Calculated properties

We ran HSE06 on C on Si's site next to Sn on Si's site in α-quartz SiO2 (space group P3221) (charge +1, spin 1/2, about C1 symmetry, nucleus: Si with 4 O at 1.60 to 1.67 Å, 1.67 Å from the atom with the most spin) and found that its Voronoi spin population of the atom is -0.004 electrons, its s-orbital spin population in the atom's PAW sphere is -0.004 electrons, its integrated p spin density inside the atomic PAW sphere is -0.009 electrons and its d-projected spin magnetization within the atom's PAW sphere is 0.003 electrons.